First-principles data

Crystal; Space group; Theory; Atomic volume [Å³ per atom]
tetragonal In2ZnTa; P4/mmm; DFT-PBEsol; 18.3